TaNb2C3 (P-3m1)
functional: PET-OMAD-S (machine-learned potential)
bulk modulus: 282 GPa